Calculated properties

bare RuAl(110), surface Ru atom (bonded to 6 Al and 4 Ru, and to 2 O and Ru of the adsorbate; 0.1 Å above the adsorbate-free surface's top heavy atom; one of 2 alike) beside intact adsorbed RuO4, coverage 1.00 per nm²
functional: RPBE ΔSCF on r2SCAN+rVV10 geometries
remark: its lab check passed, but had no case like this; partly dissociated, with a bond stretched by over 18%; at best metastable, as a reacted form is lower
core-level Ru 3d5/2 binding-energy shift (relative to the substrate's own line): 0.75 eV